single gas-phase pair of neutral Ne and Cd atoms, lowest electronic state found, classical scattering by the repulsive part of the potential, Cd striking Ne at rest, by laboratory energy by scalar-relativistic r2SCAN (remark: not checked against measurements) => nuclear stopping cross section (at 657 eV) 583 eV Å², nuclear stopping cross section (at 1971 eV) 1010 eV Å², nuclear stopping cross section (at 6571 eV) 1660 eV Å², nuclear stopping cross section (at 19712 eV) 2330 eV Å²
tetragonal LaPtGe in I41md, r2SCAN structure by PBEsol => product ρλ of resistivity and mean free path (constant mean free path, along a) 20.3 ×10⁻¹⁶ Ω m², product ρλ of resistivity and mean free path (constant mean free path, along c) 27.5 ×10⁻¹⁶ Ω m², product ρλ of resistivity and mean free path (constant mean free path, from the conductivity's mean over directions) 22.3 ×10⁻¹⁶ Ω m²
amorphous Ga-Zn oxide (Ga:Zn = 1:5), O atom (bonded to 1 Ga and 2 Zn; 3.28 Å from the defect) at an O vacancy holding one H (charge -1; as H on metal; the missing O was bonded to 1 Ga and 3 Zn; nearest metals Zn at 1.4 Å, Zn at 1.9 Å, Zn at 2.0 Å, Ga at 2.3 Å and Zn at 3.3 Å) by HSE06 on r2SCAN geometries (remark: such values missed their lab check; a learned potential made the glass; it may ionize in a larger cell; metals trap two of the electrons, and in HSE06 such forms are almost never as stable as charge +1) => quadrupole coupling C_Q of ¹⁷O 5.56 MHz
tungsten substituting for molybdenum next to one hydrogen adatom in free-standing monolayer 2H-MoSe2 by HSE06 (remark: the same atoms are lower as another defect; not checked against measurements) => binding energy (positive if they attract) (between neutral defects) 0.00 eV